First-principles data

* Pca2_1 ZrO$_{2}$ (011) slab in vacuum (8 cation layers), c-axis polarization, 1 NH$_{3}$ added to each side of the slab, in-plane cell area 38 Å²: r2SCAN on r2SCAN+rVV10 geometries (remark: not checked against measurements; includes the effect of the field from its faces' net charge; it may have no barrier to the lower form; only metastable) slab energy in excess of the bulk crystal and free NH$_{3}$ at 0 K, divided by the total area of both surfaces 1.202 J m⁻², ΔE vs. bulk m-phase (P21/c) and free NH$_{3}$ at 0 K 404.7 meV per cation
* Pca2_1 HfO$_{2}$ (111) slab in vacuum (5 cation layers), 1×2 slab, polar c axis, 3 added F⁻ at the positive face and as many F on O sites at the negative face per 90 Å² cell: one-shot HSE06 on r2SCAN+rVV10 orbitals and geometries (remark: not checked against measurements; includes the effect of the field from its faces' net charge) slab excess energy over the bulk crystal and isolated HF and H$_{2}$O at 0 K, divided by the combined area of both faces 0.666 J m⁻², formation energy relative to bulk monoclinic P21/c and gas-phase HF and H$_{2}$O at 0 K 258.5 meV per cation, energy of reaction of HF with the clean slab to give surface charges and H$_{2}$O, per charge pair (negative if downhill) -2.582 eV
* Pca2_1 Hf$_{0.5}$Zr$_{0.5}$O$_{2}$ (100) slab in vacuum (8 cation layers), polar axis: c, cation order: alternating Hf/Zr planes, in-plane lattice: relaxed, areas: as cut, adsorbates: none, face labels: by as-cut polarization: PBEsol on r2SCAN+rVV10 geometries (remark: not checked against measurements; the film left that phase as it relaxed, and what it became depends on the search) surface excess energy per unit area relative to the parent crystal, averaged over both sides 1.177 J m⁻², energy above the bulk monoclinic (P21/c) polymorph 289.4 meV per cation, electron potential energy in vacuum outside the positive polar surface minus that outside the negative one 0.00 eV